Simulation summary

formula & symmetry & system & method & result \\
\hline
CoNi2Al3 & P4/mmm & +4.5% shear strain between [100] and [001] & MEAM (force field) & strain-induced change in total energy 9.111 meV per atom; stress in shear 5.463 GPa \\
Mn-Pt-Ga compound MnPtGa & P63/mmc & (0001)-plane biaxial strain: -2.4% & SevenNet-0 (machine-learned potential) & strain-induced change in total energy 14.20 meV per atom; mean biaxial stress (tension positive) -6.762 GPa \\